Computed values

Task: estimate the ωB97X-D3(BJ) result for gaseous MnO3Cl⁻ (doublet, anion of: chlorotrioxomanganese).
Answer: maximum Hirshfeld spin population ρ$_{s}$(O) 0.35 and unpaired spin population on chlorine from Hirshfeld analysis 0.00

Task: estimate the ωB97X-D3(BJ) result for gaseous MoO2H⁺ (triplet, rearranged, cation of: hydridodioxomolybdenum).
Answer: maximum Hirshfeld spin population ρ$_{s}$(O) 0.09 and unpaired spin population on hydrogen from Hirshfeld analysis 0.00

Task: estimate the ωB97X-D3(BJ) result for gaseous SO2F2⁺ (doublet, cation of: sulfuryl fluoride).
Answer: maximum Hirshfeld spin population ρ$_{s}$(O) 0.61 and Hirshfeld spin population on each F atom 0.01

Q: What does ωB97X-D3(BJ) give for gaseous OsO3F2⁻ (doublet, anion of: difluorotrioxoosmium)?
A: The maximum Hirshfeld spin population ρ$_{s}$(O) is 0.32 and the Hirshfeld spin population on each F atom is 0.01.

Q: What does ωB97X-D3(BJ) give for gaseous AsO2F⁺ (doublet, cation of: fluorodioxoarsenic)?
A: The maximum Hirshfeld spin population ρ$_{s}$(O) is 0.93 and the unpaired spin population on fluorine from Hirshfeld analysis is 0.01.

Q: What does ωB97X-D3(BJ) give for gaseous TeO2F2⁺ (doublet, cation of: difluorodioxotellurium)?
A: The maximum Hirshfeld spin population ρ$_{s}$(O) is 0.94 and the Hirshfeld spin population on each F atom is 0.00.